| formula | space group | case | theory | remark | result | experiment |
|---|---|---|---|---|---|---|
| Co2PtAl(110) surface | Pmmm | 4.3 Å thick | PBE | doubtful: it includes the strain energy of another functional's geometry | surface formation energy 1.63 J/m² | - |
| In2Ga3As5(11-20) surface | R3m | 4.1 Å thick | r2SCAN+D3(BJ) | - | ionization potential (IP) 5.41 eV | - |
| PbGeSi6C6Sn2 | Pm | - | PBE | - | formation energy per atom 0.38 eV per atom | - |
| K4ZnP2 | R-3m | Ag substituting for Zn, under +3% of biaxial strain in the (0001) plane (on the ordered crystal's own axes), 1 in 4 | r²SCAN | - | total spin magnetic moment of the cell 1 μ_B; maximum site-projected spin moment 0.165 μ_B | - |
| rutile MgF2 | P42/mnm | Mg-site Sb, -2.4% biaxial strain in the (001) plane, 1/8 doping | LDA | - | total spin magnetic moment of the cell 1 μ_B; maximum site-projected spin moment 0.940 μ_B | - |
| cubic SrHfO3 | - | - | HSE03 | - | calculated bandgap energy 5.04 eV | band gap = 6.1 eV (cubic perovskite) |
| NaLiCo2O4 | C2/m | - | PBE | - | formation energy per atom -1.40 eV per atom | - |
| Ge3Si5 | P1 | - | PBE | - | cell parameter a 3.945 Å; unit-cell parameter b 6.825 Å; unit-cell parameter c 6.826 Å | - |
| Cs4WSeO6 | P3 | neutral vacant Cs site (site 1 of 4), periodic cell with 36 atoms | LDA | doubtful | average outward movement of the atoms coordinating the defect site 0.332 Å; maximum host-atom displacement 0.379 Å | - |
| Y2AlInN4 | R3m | neutral Y interstitial, 32-atom cell, from the pure elements | PET-OMAD-S (machine-learned potential) | - | energy of formation 3.13 eV | - |
| SnBiSbTe4 | R3m | two-dimensional (2D) nanosheet, 1-layer slab | LDA | doubtful | electron affinity (EA) 4.45 eV | - |
| CoAl6 | - | (100)-cut slab, ~9 Å slab cut parallel to {310} of the cubic parent structure, with Ru occupying the outermost Al sites | r2SCAN+rVV10 | - | calculated bandgap energy 0.00 eV | - |